Within r2SCAN, a Nb$_{3}$W(010) slab in Cmme is found to have a surface energy per unit area of 2.56 J/m2.
Within DD-r²SCANH with spin-orbit coupling, GeS2 in Cmc21 is found to have a DD-r²SCANH E$_{g}$(min. direct) − E$_{g}$(fundamental) of 0.05 eV.
Nb$_{2}$In$_{2}$CS$_{2}$ in R$\bar{3}$m was studied in vdW-DF3-opt2, where its E$_{form}$ equals -0.74 eV atom⁻¹.
Within Boltzmann transport at a constant relaxation time (r²SCAN's bands fitted to HSE06's, with spin-orbit coupling), PtAs2 in Pa-3 is found to have a m*$_{cond}$ (p = 10²¹ cm⁻³, T = 600 K) of 0.30 m_0, a CRTA Seebeck coefficient α at a p-type doping level of 10²¹ cm⁻³ and 600 K of 89 μV K⁻¹, an n-type power factor anisotropy at 600 K (best-axis peak over worst-axis value at the same doping) of 1.0, a p-type power factor anisotropy at 600 K (best-axis peak over worst-axis value at the same doping) of 1.0, an electron complexity factor at 600 K and n = 10²¹ cm⁻³ of 5.1 and a N$_{v}$*K* at 600 K for a hole density of 10²¹ cm⁻³ of 11.7.
Within r2SCAN, Na$_{6}$NiSi$_{2}$ in P$\bar{3}$m1 is found to have an average volume per atom of 29.6 Å³ per atom.
MgGe$_{2}$Te$_{2}$ in P$\bar{3}$m1 was studied in HSE06, where its calculated band gap E$_{g}$ equals 0.00 eV.
Ca$_{3}$Y$_{3}$Bi$_{2}$Te$_{4}$ in P$\bar{3}$m1 was studied in Meep, on r²SCAN, where its wire-grid polarizer extinction ratio at 248 nm equals 35.8 dB and its transmission of the wire grid at 248 nm equals 43 %.
The (100) surface of Hf3ON in Fddd was studied in PBEsol, where its work function φ equals 3.10 eV.
SrTb2S4 in Pnma was studied in r²SCAN+rVV10, where its shear modulus of elasticity equals 34 GPa and its Young modulus equals 85 GPa.
LiLuTiO4 in Pnma was studied in r2SCAN, where its calculated Kane energy E$_{P}$ of the lowest direct interband transition equals 0.00 eV.
Within Meep, on r²SCAN, Bi$_{2}$Nb$_{10}$O$_{7}$ in I4/mmm is found to have a dense L/S contrast of the mask of 93.8 % and a two-pitch best-focus delta of the mask of 7.3 nm.
The (100) facet of Cs$_{2}$Hf$_{3}$O$_{6}$(O$_{2}$) in P2$_{1}$/m was studied in r2SCAN, where its IP equals 3.09 eV.
(H$_{3}$O)Mn$_{7}$FeO$_{16}$ in P1 was studied in r²SCAN+U, where its shear modulus of elasticity equals 52 GPa and its Young modulus equals 140 GPa.
Mn2C in Pnnm was studied in G0W0@PBEsol, where its excited-electron lifetime at 2 eV from one-shot GW on top of PBEsol equals 3.2 fs, its electron inelastic mean free path at 2 eV (G0W0 on top of PBEsol) equals 0.7 nm, its electron inelastic mean free path at 5 eV (G0W0 on top of PBEsol) equals 0.4 nm, its hole lifetime at 2 eV (G0W0 on PBEsol) equals 2.3 fs, its hole inelastic mean free path at 2 eV (G0W0 on top of PBEsol) equals 0.4 nm and its majority-to-minority electron IMFP ratio λ↑/λ↓ at 2 eV from G₀W₀ with a PBEsol starting point equals 4.9.
Within r²SCAN+D4, RhTe in R$\bar{3}$m is found to have a net magnetization of 0.00 Bohr magnetons per atom.
Within r2SCAN, CsSnBi in C222$_{1}$ is found to have a phononic thermal conductivity κ$_{ph}$ parallel to the crystallographic a axis at room temperature from the BTE at the r2SCAN level of 0.25 W m⁻¹ K⁻¹, a BTE-calculated b-direction phonon thermal conductivity κ$_{ph}$ at room temperature in r2SCAN of 0.27 W m⁻¹ K⁻¹, a phonon thermal conductivity along the c axis at room temperature from r2SCAN Boltzmann transport calculations of 0.26 W m⁻¹ K⁻¹, a κ-weighted median phonon MFP (r2SCAN, BTE, 300 K) of 13.0 nm, a mean κ$_{lat}$ at room temperature with no phonon–isotope scattering (r2SCAN phonon BTE) of 0.26 W m⁻¹ K⁻¹ and a τ$_{4ph}$⁻¹/τ$_{tot}$⁻¹ for heat-carrying modes (r2SCAN-BTE, T = 300 K) of 12.0 %.
Within HSE06 with spin-orbit coupling, ordered HgSe$_{0.5}$S$_{0.5}$ in Pna2$_{1}$ is found to have a momentum-space separation Δk of the Weyl nodes nearest the Fermi energy from HSE06 of 0.00 Å⁻¹ and a log₁₀(n$_{e}$/cm⁻³) at room temperature from HSE06 of 17.3.
ZnBeS$_{2}$ in P$\bar{4}$m2 was studied in r2SCAN, where its bulk modulus B equals 87 GPa.
Within HSE06, Ba$_{2}$GeO$_{3}$(TeO$_{3}$) in P2$_{1}$2$_{1}$2$_{1}$ is found to have an average volume per atom of 18.2 Å³ per atom.
Within r²SCAN with the coupling to phonons, PbZr2O2 in I4/mmm is found to have a linear specific heat coefficient at the r2SCAN level of 9.63 mJ/(mol K²).
Within r2SCAN, Ba$_{2}$Ta$_{3}$Nb$_{12}$O$_{32}$ in R3 is found to have a theoretical density of 6.49 g/cm³, a cohesive energy of 6.93 eV atom⁻¹ and a N(E$_{F}$) of 0.232 per eV per atom.
Within HSE06+D3, Ag$_{2}$MgTe$_{2}$ in R$\bar{3}$m is found to have a calculated band gap E$_{g}$ of 1.12 eV.
Within r2SCAN, HfNb$_{4}$Mo in P$\bar{3}$m1 is found to have a shear modulus of elasticity of 33 GPa and a Young modulus of 94 GPa.
Within r²SCAN+rVV10, Pt$_{4}$Ge$_{3}$Sb$_{2}$Te$_{3}$ in R3 is found to have an E$_{form}$ of -0.49 eV atom⁻¹.